{"formula": "trigonal palladium(II) metaarsenate (PdAs2O6)", "sg": "No. 162", "xc": "r2SCAN", "magnetic moment [μ_B/atom]": 0.0}
{"formula": "orthorhombic Cl1 Ga1 Te1", "sg": "No. 58", "xc": "r2SCAN", "mass density [g cm⁻³]": 4.27, "E_coh per atom [eV atom⁻¹]": 3.00, "measured": "Cl1 Ga1 Te1 (phase not stated): density = 4.17 g/cm³"}
{"formula": "rhombohedral Bi2 In2 Se2 Te3", "sg": "No. 166", "xc": "optB86b-vdW", "mass density [g cm⁻³]": 6.72}
{"formula": "cubic plumbous chloride (PbCl2)", "sg": "No. 225", "xc": "r2SCAN", "mass density [g cm⁻³]": 5.37, "E_coh per atom [eV atom⁻¹]": 3.18, "measured": "PbCl2 (Pnma): density = 5.8053 g/cm³ (288 K), cohesive energy = 797.8 kJ/mol, or 2.756 eV per atom (298.15 K, atomisation enthalpy at 298 K)"}
{"formula": "orthorhombic Li1 Pt2 Sr2", "sg": "No. 71", "xc": "r2SCAN", "formation energy from the elements [eV atom⁻¹]": -0.8}
{"formula": "orthorhombic La1 O2 Te1 Y1", "sg": "No. 63", "xc": "r2SCAN", "mass density [g cm⁻³]": 6.16, "decomposition energy ΔEd (compound minus competing phases) [meV per atom]": 9, "E_coh per atom [eV atom⁻¹]": 6.47}
{"formula": "tetragonal F4 Mg1 Pd1", "sg": "No. 82", "xc": "r2SCAN", "formation energy from the elements [eV atom⁻¹]": -2.5}
{"formula": "SnH2B2O5", "sg": "Cm", "case": "wavelength: 1064", "xc": "at 1064 nm, r²SCAN carried to HSE06's gap by Miller's rule", "effective nonlinear optical coefficient at 1064 nm maximized over phase-matching directions [pm/V]": 1.40, "squared phase-matched non-linear coefficient over refractive index cubed at 1064 nm [pm²/V²]": 0.325, "powder SHG coefficient at 1064 nm [pm/V]": 1.46, "maximum SHG coefficient d for parallel pump and harmonic polarizations at 1064 nm [pm/V]": 2.77}
{"formula": "orthorhombic beryllium carbonate (BeCO3)", "sg": "No. 40", "xc": "r²SCAN+rVV10", "magnetic moment [μ_B/atom]": 0.0}
{"formula": "hexagonal I1 O8 Os2 Rb1", "sg": "No. 194", "xc": "r²SCAN+rVV10", "formation energy from the elements [eV atom⁻¹]": -1.1}
{"formula": "trigonal Ca1 Li2 S2", "sg": "No. 164", "xc": "perturbation theory for the dielectric response (r²SCAN)", "high-frequency relative permittivity used in polaron modelling": 4.10}
{"formula": "CuCl", "sg": "Fm-3m", "xc": "r²SCAN, of the electrons alone, at long wavelengths", "refractive index n": 2.422, "birefringence": 0.000, "measured": "CuCl (phase not stated): refractive index = 1.97 (printed as n_e)"}
{"formula": "rhombohedral P1 Yb2", "sg": "No. 166", "xc": "r2SCAN", "remark": "the magnetic order is undecided", "largest site-resolved magnetic moment [μB]": 0.31, "magnetic polarization J [T]": 0.13, "spin polarization ratio at the Fermi energy (absolute value) [%]": 95, "FM stabilisation energy against the most favourable competing order [meV per magnetic atom]": 6}
{"formula": "monoclinic Na2 O5 Pb1 Sr2", "sg": "No. 12", "xc": "r2SCAN", "magnetic moment [μ_B/atom]": 0.0}
{"formula": "IrBiAs", "sg": "P21/c", "xc": "r2SCAN", "volume [Å³ per atom]": 21}
{"formula": "trigonal Cl3 Rb2 Tl1", "sg": "No. 164", "xc": "r²SCAN+rVV10", "frequency of the lowest-lying optic mode at the zone centre [cm⁻¹]": 47, "wavenumber of the highest vibrational mode at the Brillouin zone center with TO–LO splitting [cm⁻¹]": 179, "mean infrared-active phonon frequency [cm⁻¹]": 60}